Calculated properties

## O in fcc Ir: grain-boundary diffusion, Σ9 (221)[1-10] symmetric tilt
PBEsol results
remark: the same calculation in r2SCAN missed its lab check
energy of substitutional O relative to the lowest-energy O configuration there: 0.00 eV
relative energy of interstitial O, referenced to the most stable O state there: 0.04 eV